According to r²SCAN, a gallium vacancy near the interface of Al2O3 with the (110) surface of In0.5Ga0.5As (distance into In0.5Ga0.5As from interface 1 of 1.0 Å, interface 1 being the upper (110) face of In0.5Ga0.5As against Al2O3, neighbours 3 As + 1 O) (remark: one site in one model; one charge is only metastable; includes a wider rearrangement of the stack; the carrier is trapped on other atoms nearby; the same calculation in HSE06 missed its lab check) has an Et − Ev (-2/-3), In0.5Ga0.5As of 0.53 eV.